## cubic lanthanum oxide (Ia-3), electrons
HSE06+SOC results
Seebeck coefficient at 900 K (doping 1e+21 per cm³): -61 μV/K

## orthorhombic SrSn4Te5 (Immm), electrons
r2SCAN+SOC results
remark: The undoped crystal's own electrons and holes change the coefficient by 10 μV/K or more up to 10¹⁸ per cm³ at 600 K and up to 10¹⁹ at 900 K, and the second set's often at heavier doping and lower temperature too. Those values hang on the gap, and on giving electrons and holes the same relaxation time. r2SCAN usually makes a gap too narrow. HSE06 gives these bands a gap of 0.48 eV
Seebeck coefficient at 900 K (doping 1e+18 per cm³): -49 μV/K